Ga2PN (P-4m2) by PBEsol → crystallographic density D_x 4.981 g/cm3, average nearest-neighbor distance 2.099 Å, unit-cell edge length a 3.523 Å, cell parameter along the c axis 4.953 Å, mean bond length between the N site and its 4 nearest neighbours 2.038 Å